DFT results

SiO$_{2}$ on the polar planes of SiC (4H polytype), Si dangling bond (backed by three C) with N in place of the Si (charge +1; spin moment 1 μB; 1.2 Å into the 4H-SiC from the interface at the Si face (0001) of 4H-SiC; nearest its centre are N at 0.0 Å, C at 1.5 Å and C at 1.5 Å) in a stack | PBEsol on HSE06 geometries (remark: atoms' shifts narrowly missed their lab check; one small model of the interface) | initial-state Si 2p binding-energy shift caused by the defect (mean over 2 atoms 3.0 Å from the defect's centre) 0.64 eV | initial-state Si 2p binding-energy shift caused by the defect (one atom 3.1 Å from the defect's centre) 0.69 eV | initial-state Si 2p binding-energy shift caused by the defect (one atom 3.2 Å from the defect's centre) 0.67 eV | initial-state C 1s binding-energy shift caused by the defect (one atom 3.2 Å from the defect's centre) 0.45 eV | initial-state Si 2p binding-energy shift caused by the defect (one atom 3.3 Å from the defect's centre) 0.78 eV | initial-state C 1s binding-energy shift caused by the defect (mean over 2 atoms 3.3 Å from the defect's centre) 0.46 eV
Si(001)–Si$_{4}$O$_{5}$N$_{2}$ interface, regular Si-Si bond with added 2 H (charge +2; 0.6 Å into the Si from the interface; nearest its centre are H at 0.7 Å, Si at 1.3 Å and O at 2.2 Å) in a stack | PBEsol on HSE06 geometries (remark: atoms' shifts narrowly missed their lab check; one small model of the interface) | initial-state Si 2p binding-energy shift caused by the defect (one atom 1.3 Å from the defect's centre) 0.69 eV | initial-state O 1s binding-energy shift caused by the defect (one atom 2.2 Å from the defect's centre) 1.16 eV | initial-state O 1s binding-energy shift caused by the defect (one atom 2.6 Å from the defect's centre) 0.94 eV | initial-state Si 2p binding-energy shift caused by the defect (one atom 2.7 Å from the defect's centre, the lower in value of 2 sorts there) 0.78 eV | initial-state Si 2p binding-energy shift caused by the defect (one atom 2.7 Å from the defect's centre, the higher in value of 2 sorts there) 1.15 eV | initial-state O 1s binding-energy shift caused by the defect (one atom 2.9 Å from the defect's centre) 0.95 eV
SiO$_{2}$ on the Si$_{3}$N$_{4}$ substrate, Si dangling bond (backed by three N) with Al in place of the Si (charge -1; spin moment 1 μB; 2.1 Å into the amorphous Si3N4 from the interface; nearest its centre are Al at 0.0 Å, N at 1.8 Å and N at 1.9 Å) in a stack | PBEsol on HSE06 geometries (remark: atoms' shifts narrowly missed their lab check; one small model of the interface) | initial-state Si 2p binding-energy shift caused by the defect (one atom 3.2 Å from the defect's centre, the 2nd highest in value of 3 sorts there) -0.88 eV | initial-state Si 2p binding-energy shift caused by the defect (one atom 3.2 Å from the defect's centre, the highest in value of 3 sorts there) -0.82 eV | initial-state O 1s binding-energy shift caused by the defect (one atom 3.4 Å from the defect's centre) -0.64 eV | initial-state N 1s binding-energy shift caused by the defect (one atom 3.4 Å from the defect's centre) -0.68 eV | initial-state N 1s binding-energy shift caused by the defect (one atom 3.5 Å from the defect's centre, the lower in value of 2 sorts there) -0.68 eV | initial-state N 1s binding-energy shift caused by the defect (one atom 3.5 Å from the defect's centre, the higher in value of 2 sorts there) -0.53 eV
Si(001)–Si$_{3}$N$_{4}$ interface, N vacancy with added H (charge 0; 0.3 Å into the amorphous Si3N4 from the interface; nearest its centre are H at 0.0 Å, Si at 1.5 Å and Si at 2.4 Å) in a stack | PBEsol on HSE06 geometries (remark: atoms' shifts narrowly missed their lab check; one small model of the interface; atoms move off their sites) | initial-state Si 2p binding-energy shift caused by the defect (one atom 1.5 Å from the defect's centre) -0.53 eV | initial-state Si 2p binding-energy shift caused by the defect (one atom 2.4 Å from the defect's centre) -0.06 eV | initial-state N 1s binding-energy shift caused by the defect (one atom 2.5 Å from the defect's centre) -0.05 eV | initial-state Si 2p binding-energy shift caused by the defect (one atom 2.5 Å from the defect's centre) 0.10 eV | initial-state N 1s binding-energy shift caused by the defect (one atom 2.6 Å from the defect's centre, the lower in value of 2 sorts there) -0.04 eV | initial-state N 1s binding-energy shift caused by the defect (one atom 2.6 Å from the defect's centre, the higher in value of 2 sorts there) 0.03 eV
SiO2 on Si0.5Ge0.5(001) strained to Si, O vacancy (charge 0; 0.2 Å into the Si0.5Ge0.5 from the interface; nearest its centre are Si at 1.4 Å, Si at 1.4 Å and O at 2.5 Å) in a stack | PBEsol on HSE06 geometries (remark: atoms' shifts narrowly missed their lab check; one small model of the interface; the alloy is an ordered stand-in) | initial-state Si 2p binding-energy shift caused by the defect (one atom 4.1 Å from the defect's centre) 0.06 eV
GaN with Si$_{3}$N$_{4}$ films on its polar faces, N dangling bond (backed by two Si) (charge 0; spin moment 1 μB; 3.3 Å into the amorphous Si3N4 from the interface at the Ga face (0001) of GaN; nearest its centre are N at 0.0 Å, Si at 1.7 Å and Si at 1.7 Å) in a stack | PBEsol on HSE06 geometries (remark: atoms' shifts narrowly missed their lab check; one small model of the interface) | initial-state Si 2p binding-energy shift caused by the defect (one atom 2.8 Å from the defect's centre) -0.01 eV | initial-state N 1s binding-energy shift caused by the defect (one atom 2.8 Å from the defect's centre) -0.06 eV | initial-state N 1s binding-energy shift caused by the defect (one atom 2.9 Å from the defect's centre) -0.01 eV | initial-state N 1s binding-energy shift caused by the defect (one atom 3.1 Å from the defect's centre, the lower in value of 2 sorts there) -0.06 eV | initial-state N 1s binding-energy shift caused by the defect (one atom 3.1 Å from the defect's centre, the higher in value of 2 sorts there) 0.02 eV | initial-state N 1s binding-energy shift caused by the defect (one atom 3.2 Å from the defect's centre) -0.24 eV
Si(001)–Al$_{2}$O$_{3}$ interface, Si dangling bond (backed by two Si and one O) (charge 0; spin moment 1 μB; 0.6 Å into the Si from the interface; nearest its centre are Si at 0.0 Å, O at 1.7 Å and Si at 2.3 Å) in a stack | PBEsol on HSE06 geometries (remark: atoms' shifts narrowly missed their lab check; one small model of the interface) | initial-state Si 2p binding-energy shift caused by the defect (mean over 2 atoms 3.9 Å from the defect's centre) -0.01 eV | initial-state Si 2p binding-energy shift caused by the defect (one atom 4.0 Å from the defect's centre) 0.01 eV | initial-state O 1s binding-energy shift caused by the defect (one atom 4.0 Å from the defect's centre) 0.01 eV
ZrO$_{2}$ on SiO$_{2}$ (both amorphous), O vacancy (charge 0; 3.1 Å into the amorphous SiO2 from the interface; nearest its centre are Si at 1.4 Å, Si at 1.4 Å and O at 2.2 Å) in a stack | PBEsol on HSE06 geometries (remark: atoms' shifts narrowly missed their lab check; one small model of the interface) | initial-state Si 2p binding-energy shift caused by the defect (one atom 1.4 Å from the defect's centre, the lower in value of 2 sorts there) -0.10 eV | initial-state Si 2p binding-energy shift caused by the defect (one atom 1.4 Å from the defect's centre, the higher in value of 2 sorts there) 0.04 eV | initial-state O 1s binding-energy shift caused by the defect (one atom 2.2 Å from the defect's centre) 0.20 eV | initial-state O 1s binding-energy shift caused by the defect (one atom 2.5 Å from the defect's centre) 0.00 eV | initial-state O 1s binding-energy shift caused by the defect (one atom 2.6 Å from the defect's centre, the lower in value of 2 sorts there) -0.05 eV | initial-state O 1s binding-energy shift caused by the defect (mean over 2 atoms 2.6 Å from the defect's centre, the higher in value of 2 sorts there) 0.08 eV
Si(001)–HfO$_{2}$ interface, Si dangling bond (backed by two Si and one O) with P in place of the Si (charge -2; 0.4 Å into the Si from the interface; nearest its centre are P at 0.0 Å, Si at 2.2 Å and Si at 2.2 Å) in a stack | PBEsol on HSE06 geometries (remark: atoms' shifts narrowly missed their lab check; one small model of the interface; includes a wider rearrangement of the stack) | initial-state Si 2p binding-energy shift caused by the defect (one atom 3.9 Å from the defect's centre) -0.28 eV | initial-state Hf 4f binding-energy shift caused by the defect (one atom 4.0 Å from the defect's centre) -0.13 eV | initial-state Si 2p binding-energy shift caused by the defect (one atom 4.0 Å from the defect's centre) -0.24 eV
Si(001)–HfSiO$_{4}$ interface, O vacancy (charge 0; 5.7 Å into the amorphous HfSiO4 from the interface; nearest its centre are Si at 1.2 Å, Si at 1.3 Å and O at 2.2 Å) in a stack | PBEsol on HSE06 geometries (remark: atoms' shifts narrowly missed their lab check; one small model of the interface) | initial-state Si 2p binding-energy shift caused by the defect (one atom 1.2 Å from the defect's centre) -0.10 eV | initial-state Si 2p binding-energy shift caused by the defect (one atom 1.3 Å from the defect's centre) -0.09 eV | initial-state O 1s binding-energy shift caused by the defect (one atom 2.2 Å from the defect's centre) 0.21 eV | initial-state O 1s binding-energy shift caused by the defect (mean over 2 atoms 2.4 Å from the defect's centre) -0.03 eV | initial-state O 1s binding-energy shift caused by the defect (one atom 2.5 Å from the defect's centre, the lower in value of 2 sorts there) -0.07 eV | initial-state O 1s binding-energy shift caused by the defect (one atom 2.5 Å from the defect's centre, the higher in value of 2 sorts there) -0.01 eV
HfO$_{2}$/SiO$_{2}$ dielectric stack on the (001) surface of Si$_{0.75}$Ge$_{0.25}$ constrained in plane to the Si lattice constant, P on Si's site with added H (charge 0; 1.9 Å into the Si0.75Ge0.25 from the Si0.75Ge0.25/SiO2 interface at the channel's upper face; nearest its centre are P at 1.3 Å, H at 1.3 Å and Si at 1.5 Å) in a stack | PBEsol on HSE06 geometries (remark: atoms' shifts narrowly missed their lab check; one small model of the interface; the alloy is an ordered stand-in) | initial-state Si 2p binding-energy shift caused by the defect (one atom 3.4 Å from the defect's centre) -0.13 eV | initial-state Si 2p binding-energy shift caused by the defect (one atom 3.5 Å from the defect's centre) 0.03 eV | initial-state O 1s binding-energy shift caused by the defect (one atom 3.7 Å from the defect's centre) 0.04 eV | initial-state Ge 2p binding-energy shift caused by the defect (one atom 3.8 Å from the defect's centre) -0.45 eV | initial-state O 1s binding-energy shift caused by the defect (one atom 3.8 Å from the defect's centre) -0.10 eV | initial-state Ge 2p binding-energy shift caused by the defect (one atom 4.1 Å from the defect's centre) -0.04 eV
SiO$_{2}$/Si$_{0.75}$Ge$_{0.25}$(001) strained to Si, Si vacancy (charge -1; spin moment 1 μB; 3.4 Å into the Si0.75Ge0.25 from the interface; nearest its centre are Si at 0.3 Å, Si at 2.1 Å and Si at 2.4 Å) in a stack | PBEsol on HSE06 geometries (remark: atoms' shifts narrowly missed their lab check; one small model of the interface; the alloy is an ordered stand-in; atoms move off their sites; a bond of the stack has broken; the defect has rebonded away from its first site) | initial-state Si 2p binding-energy shift caused by the defect (one atom 3.7 Å from the defect's centre) -0.28 eV | initial-state Ge 2p binding-energy shift caused by the defect (one atom 3.7 Å from the defect's centre) -0.20 eV | initial-state Si 2p binding-energy shift caused by the defect (one atom 3.8 Å from the defect's centre, the 3rd highest in value of 3 sorts there) -0.43 eV | initial-state Si 2p binding-energy shift caused by the defect (mean over 2 atoms 3.8 Å from the defect's centre, the 2nd highest in value of 3 sorts there) -0.27 eV | initial-state Si 2p binding-energy shift caused by the defect (one atom 3.8 Å from the defect's centre, the highest in value of 3 sorts there) -0.21 eV | initial-state O 1s binding-energy shift caused by the defect (one atom 3.8 Å from the defect's centre, the lower in value of 2 sorts there) -0.27 eV
Si(001)–SiO$_{2}$ interface, Si dangling bond (backed by three Si, a model of the Pb1 centre) with added O (charge 0; spin moment 1 μB; 0.6 Å into the Si from the interface; nearest its centre are O at 0.8 Å, Si at 0.8 Å and Si at 2.3 Å) in a stack | PBEsol on HSE06 geometries (remark: atoms' shifts narrowly missed their lab check; one small model of the interface; the defect has rebonded away from its first site) | initial-state Si 2p binding-energy shift caused by the defect (one atom 3.6 Å from the defect's centre) -0.01 eV | initial-state O 1s binding-energy shift caused by the defect (one atom 3.7 Å from the defect's centre) -0.01 eV | initial-state Si 2p binding-energy shift caused by the defect (one atom 3.8 Å from the defect's centre, the lower in value of 2 sorts there) -0.18 eV | initial-state Si 2p binding-energy shift caused by the defect (one atom 3.8 Å from the defect's centre, the higher in value of 2 sorts there) 0.02 eV | initial-state O 1s binding-energy shift caused by the defect (one atom 3.8 Å from the defect's centre) 0.05 eV | initial-state Si 2p binding-energy shift caused by the defect (one atom 3.9 Å from the defect's centre) -0.15 eV
layer of (001)-oriented m-HfO$_{2}$ with an amorphous SiO$_{2}$ underlayer, O vacancy (charge 0; 4.9 Å into the amorphous SiO2 from the interface; nearest its centre are Si at 1.3 Å, Si at 1.4 Å and O at 2.2 Å) in a stack | PBEsol on HSE06 geometries (remark: atoms' shifts narrowly missed their lab check; one small model of the interface) | initial-state Si 2p binding-energy shift caused by the defect (one atom 1.3 Å from the defect's centre) 0.02 eV | initial-state Si 2p binding-energy shift caused by the defect (one atom 1.4 Å from the defect's centre) -0.08 eV | initial-state O 1s binding-energy shift caused by the defect (one atom 2.2 Å from the defect's centre) 0.10 eV | initial-state O 1s binding-energy shift caused by the defect (one atom 2.4 Å from the defect's centre, the lower in value of 2 sorts there) -0.01 eV | initial-state O 1s binding-energy shift caused by the defect (one atom 2.4 Å from the defect's centre, the higher in value of 2 sorts there) 0.13 eV | initial-state O 1s binding-energy shift caused by the defect (mean over 2 atoms 2.6 Å from the defect's centre) -0.01 eV
HfO$_{2}$/SiO$_{2}$ dielectric stack on the (001) surface of Si$_{0.5}$Ge$_{0.5}$ constrained in plane to the Si lattice constant, Si dangling bond (backed by one Ge, one O and one Si) with added F (charge 0; 0.2 Å into the Si0.5Ge0.5 from the Si0.5Ge0.5/SiO2 interface at the channel's upper face; nearest its centre are F at 0.8 Å, Si at 0.8 Å and O at 2.1 Å) in a stack | PBEsol on HSE06 geometries (remark: atoms' shifts narrowly missed their lab check; one small model of the interface; the alloy is an ordered stand-in) | initial-state Si 2p binding-energy shift caused by the defect (one atom 0.8 Å from the defect's centre) 0.71 eV | initial-state O 1s binding-energy shift caused by the defect (one atom 2.1 Å from the defect's centre) 0.15 eV | initial-state Ge 2p binding-energy shift caused by the defect (one atom 2.6 Å from the defect's centre) 0.01 eV | initial-state Si 2p binding-energy shift caused by the defect (one atom 2.7 Å from the defect's centre) -0.01 eV | initial-state O 1s binding-energy shift caused by the defect (one atom 2.9 Å from the defect's centre) -0.11 eV | initial-state O 1s binding-energy shift caused by the defect (one atom 3.1 Å from the defect's centre) -0.08 eV